Calculations on a two-dimensional crystal of monoclinic ordered GeS0.5Se0.5 (P2_1/m) (2 layers) with DFT (LDA) (remark: doubtful) yield an electron effective mass m* of 0.16 m_e. Calculations on a neutral hafnium monovacancy (site 1 of 2) in tetragonal ordered Hf0.75Zr0.25O2 (I-42m) (24-atom cell, from the pure elements) with DFT (r2SCAN) (remark: doubtful: it includes the strain energy of another functional's geometry) yield a formation energy E_f of 18.78 eV. With HSE06@PBE, we obtain for RbInTe2 (I4/mcm) a calculated band gap of 1.80 eV. Calculations on monoclinic HfSi2N4 (Cc) with DFT (PBE) (remark: doubtful: it includes the strain energy of another functional's geometry) yield an E_form of -1.01 eV/atom. Calculations on a (001) thin film of GdSb (about 9 Å thick, with Lu for the outermost Gd) with DFT (PBEsol) (remark: doubtful) yield an electronic density of states near the Fermi level (within about 0.2 eV) of 0.149 states/eV per atom and a spin polarization around the Fermi energy of 25.16 %. Calculations on a neutral oxygen monovacancy (site 2 of 4) in monoclinic Si3CO8 (C2) (24-atom cell, from the pure elements) with DFT (PBE) (remark: doubtful: it includes the strain energy of another functional's geometry) yield a formation energy E_f of 4.26 eV. Calculations on monoclinic InAl2B3Sb6 (Cm) with WC (remark: doubtful: it includes the strain energy of another functional's geometry) yield an E_form of 0.34 eV/atom. With PET-OMat-S (machine-learned potential), we obtain for the (010) surface of orthorhombic ordered Zr0.5Ti0.5Si (Pmn2_1) (20.3 Å film) a γ_surf of 2.20 J/m2. Calculations on the (100) surface of orthorhombic GaIn2As2Sb (Imm2) (8.6 Å film) with HSEsol yield an ionization potential of 5.31 eV. With DFT (r2SCAN), we obtain for a (111) thin film of IrSi2 (about 10 Å thick, with Al for the outermost Si) an electronic density of states near the Fermi level (within about 0.2 eV) of 0.380 states/eV per atom. Calculations on the (110) surface of tetragonal Al2CuNi (P4/mmm) (8.2 Å film) with DFT (PBE) yield an electronic density of states near the Fermi level (within about 0.2 eV) of 0.366 states/eV per atom. With DFT (PBEsol), we obtain for the (100) surface of monoclinic PdCoGe2 (P2_1) (9.5 Å film) an electronic density of states near the Fermi level (within about 0.2 eV) of 0.716 states/eV per atom.